First-principles data

Formula & Space group & Functional & Remark & Result \\
\hline
InVO4 (011) with a SrTiN2 (001) overlayer & - & r2SCAN+rVV10 with HSE06 band edges & - & valence offset (film less substrate) 2.22 eV; conduction offset (film less substrate) -0.509 eV \\
VB (111) grown on ZrSiS (001) & - & r2SCAN+rVV10 & - & work of separation 1.49 J/m²; shortest distance across 1.90 Å; contact potential -0.106 eV \\
cubic C (100) grown on Ca2SiO4 (110), fit 4 & - & r2SCAN+rVV10 & - & work of separation 0.222 J/m²; shortest distance across 2.79 Å; interface dipole 1.64 eV \\
tetragonal zirconia-type ZrO2 (101) covered by Rh (001) & - & r2SCAN+rVV10 & this method failed a lab check: a work of adhesion's change between two substrates & work of separation 1.65 J/m²; work of adhesion (at most twice the metal's surface energy) 1.65 J/m²; contact angle 118 degrees \\
ML MoSe2 contacted by In (001) & - & r2SCAN+rVV10 & - & unrelaxed work of separation 0.413 J/m²; spacing 3.24 Å; work function of the contact 4.06 eV; change of vacuum level on adding the sheet 0.302 eV \\
F-43m ZnTe(110) on Fm-3m PbS(100), fit 2 & - & r2SCAN+rVV10 with HSE06 band edges & - & valence offset (film less substrate) 0.127 eV; conduction offset (film less substrate) 1.72 eV \\
Fe3Al (111)/hexagonal MoS2 (0001) Schottky contact & - & r2SCAN+rVV10 with HSE06 band edges & this method failed a lab check: a barrier's change between two metals on one substrate & electron barrier 0.607 eV; hole barrier 0.839 eV \\
Fd-3m ZnAl2O4(110) on Cmc21 BaZnF4(010) & - & r2SCAN+rVV10 & - & work of separation 1.02 J/m²; shortest distance across 1.98 Å; interface dipole 1.59 eV \\
Ge0.875Sn0.125/Si0.59375Ge0.3125Sn0.09375 heterostructure, (001) orientation, at the in-plane lattice constant of Ge0.9Sn0.1 & - & HSE06 + SOC & - & electron barrier from the first layer into the second -0.140 eV; hole barrier from the first layer into the second 0.365 eV; computed first layer's gap 0.280 eV; computed second layer's gap 0.505 eV \\
Pt contact to CdZnTe2 (001) & - & r2SCAN with HSE06 band edges & this method failed a lab check: a barrier's change between two contacts on one III–V crystal; this method failed a lab check: a barrier's change between two nitrides or other such compounds on Si or Ge & electron barrier 0.487 eV; hole barrier 0.990 eV \\
GaSe on ZnPS3 & - & r2SCAN+rVV10 with HSE06 band edges & - & electron barrier from the lower sheet into the upper -0.00387 eV \\
CaMg2Bi2 (10-11) grown on AgInTe2 (001) & - & r2SCAN+rVV10 & - & work of separation 0.437 J/m²; shortest distance across 2.80 Å; interface dipole -1.61 eV \\
AgYTe2 (100) grown on WSe2 (0001) & - & r2SCAN+rVV10 & - & work of separation 0.188 J/m²; shortest distance across 3.68 Å; interface dipole -0.0576 eV \\
LaNi on amorphous HfO2 & - & r2SCAN with HSE06 band edges & a learned potential made the glass; doubtful & hole barrier 4.62 eV \\
P4/mbm Nb3B2(111) on P4/mbm Ta3B2(111), fit 2 & - & r2SCAN+rVV10 & - & work of separation 7.38 J/m²; shortest distance across 1.87 Å; contact potential 0.528 eV \\
Fm-3m MgO(100) on I4/mmm Sr2ZnN2(001) & - & r2SCAN+rVV10 & - & work of separation 0.570 J/m²; shortest distance across 2.26 Å; interface dipole 0.904 eV \\
AlNbO4 (001) with a Li3NbO4 (100) overlayer & - & r2SCAN+rVV10 with HSE06 band edges & - & valence offset (film less substrate) 0.484 eV; conduction offset (film less substrate) 0.852 eV \\
Co2MnSi (110)/Sb2S3 (100) Schottky contact & - & r2SCAN+rVV10 with HSE06 band edges & this method failed a lab check: a barrier's change between two metals on one substrate & electron barrier 0.524 eV; hole barrier 1.26 eV \\
SrSnO3/LaScO3 heterostructure, (001) orientation, at the in-plane lattice constant of PbTiO3 & - & a dielectric-dependent hybrid + SOC & - & hole barrier from the first layer into the second -0.884 eV; computed first layer's gap 4.63 eV; computed second layer's gap 6.21 eV \\
cubic LaAlO3 (110) grown on NbFeSb (110) & - & r2SCAN+rVV10 & - & work of separation 1.24 J/m²; shortest distance across 1.99 Å; interface dipole -0.0794 eV \\
In0.25Al0.1875Ga0.5625As/Al0.4375Ga0.5625As0.9375Sb0.0625 heterostructure, (001) orientation, at the in-plane lattice constant of GaAs & - & HSE06 + SOC & - & electron barrier from the first layer into the second 0.389 eV; hole barrier from the first layer into the second 0.112 eV; computed first layer's gap 1.26 eV; computed second layer's gap 1.77 eV \\
GeAsSe (001) grown on In2Si2O7 (110) & - & r2SCAN+rVV10 & - & work of separation 0.296 J/m²; shortest distance across 2.92 Å; interface dipole -0.440 eV \\
CuBe2GaS4 & I-4 & r²SCAN & - & density 3.55 g/cm³; energy above competing phases 16 meV/atom; cohesive energy 4.22 eV/atom \\
C2/c Li3TaO4(001) on Pm-3m SrZrO3(100) & - & r2SCAN+rVV10 with HSE06 band edges & - & valence offset (film less substrate) -0.970 eV; conduction offset (film less substrate) 0.338 eV \\